DFT results

SevenNet-l3i5 (machine-learned potential) gives rhombohedral ordered Sn₀.₂Ge₀.₈Se₀.₈Te₀.₂ (space group R3m) (ε_biax = -1.5% in the (0001) plane) a lowest optical phonon at the zone centre (negative if imaginary) of 28.01 cm⁻¹.
DD-r²SCANH predicts that Ga4Al3PAs6 (space group R3m) (+3% uniaxial strain along [0001], other dimensions held) has a theoretical band gap of 1.6 eV.